gas-phase dissociative electron attachment e⁻ + SnMe2(vinyl) → SnMe(vinyl) + CH3⁻ by PBE0-D3(BJ)//ωB97X-D3(BJ) (remark: not checked against measurements) -> thermochemical threshold energy at 0 K 1.70 eV